Computed values

monoclinic HfO2(-111) hydroxylated to 2.3 bridged and 2.3 terminal OH groups/nm², surface Hf atom (bonded to 6 O, and to N of the adsorbate; 1.8 Å below the adsorbate-free surface's top heavy atom; one of 2 alike) beside the adsorbed product of the step O-H* + Mo(NtBu)2(NMe2)2 → O-Mo(NtBu)2(NMe2)* + HNMe2, coverage 0.76 per nm²; r2SCAN+rVV10 (remark: the product may have lower forms); smallest bond length d(Hf–O): 2.06 Å; longest Hf-O bond distance: 2.29 Å; Hf–N bond length to the adsorbate: 2.48 Å